Computed values

* ordered Ba0.5Sr0.5Ga3Al0.5In0.5 (Imm2): BEEF-vdW theoretical band gap Eg 0.00 eV